[rev-vdW-DF2] reaction W(cyclo[CCHCHCHCHCH])* → W* + cyclo[CCHCHCHCHCH]* on Si-terminated tetragonal WSi2(112) precovered with 14.5 Si per nm², periodic surface cell of 1.24 square nanometres (remark: the search may have missed a lower arrangement of the layer): W-C distance in the transition state (breaking bond) = 3.28 Å, magnitude of the transition state's imaginary frequency (rigid slab) = 2 cm-1, net Bader charge on the adsorbate in the transition state = -0.43 e, zero-point correction to the forward barrier = -0.02 eV